Simulation summary

4H-SiC in P63mc, No. 186, Si–Ti defect pair (Si(C)–Ti(Si)), 4H polytype, charge -1, spin 1/2, on the quasi-cubic site of C and the quasi-cubic site of Si, about Cs symmetry, nucleus: Si with 4 C at 1.83 to 1.90 Å, 3.23 Å from the atom with the most spin, mean of 2 alike by PBEsol on HSE06 geometries (remark: the isotropic part lacks core polarization) -> isotropic hyperfine constant a(²⁹Si) -28.2 MHz, silicon-29 dipolar hyperfine coupling constant (A∥ − A_iso)/2 -0.84 MHz